First-principles data

SSbTeV2 in P2_1/m by SevenNet-l3i5 (machine-learned potential) => bulk elastic modulus 49 GPa
SiGe in P3m1, (11-20) surface, 4.0 Å film, hydrogen-capped by DFT-LDA => surface formation energy with respect to the bulk and H2 molecules 0.170 J m-2
GaInSSe in R3m, nanosheet, 1-layer slab by PBE+D3(BJ) => energy of cleavage 0.29 J m-2
MnS2 in Pa-3, (001) surface, 5.4 Å film by MACE-MPA-0 (machine-learned potential) => surface energy per unit area 0.67 J m-2